Q: What does PBEsol on rescaled r²SCAN geometries give for a Br interstitial in tetragonal AlTi (space group P4/mmm, no. 123) (under 1 bar each of HBr and H2, if no compound forms) (remark: not checked against measurements; run without spin, though r2SCAN would give the crystal moments)?
A: The log10 of the solubility in Br atoms per host atom (100 °C) is -56.6, the log10 of the solubility in Br atoms per host atom (400 °C) is -33.9 and the log10 of the solubility in Br atoms per host atom (800 °C) is -23.2.

Task: estimate the r²SCAN result for a Br interstitial in cubic ScAl3 (space group Pm-3m, no. 221) (Br takes a site of Al and pushes that atom out, under 1 bar of Br2, if no compound forms) (remark: not checked against measurements).
Answer: log10 of the solubility in Br atoms per host atom (100 °C) -61.4, log10 of the solubility in Br atoms per host atom (400 °C) -35.7 and log10 of the solubility in Br atoms per host atom (800 °C) -23.7

Q: What does RPBE on rescaled r²SCAN geometries give for interstitial Br in AuAl2 (space group Fm-3m) (under 1 bar each of HBr and H2, if no compound forms) (remark: not checked against measurements; the lowest interstitial has a host atom off its site, which may take a high barrier to reach; in the undisturbed crystal it would dissolve less, bind to vacancies much more strongly and perhaps move faster)?
A: The log10 of the solubility in Br atoms per host atom (100 °C) is -53.9, the log10 of the solubility in Br atoms per host atom (400 °C) is -31.7 and the log10 of the solubility in Br atoms per host atom (800 °C) is -21.4.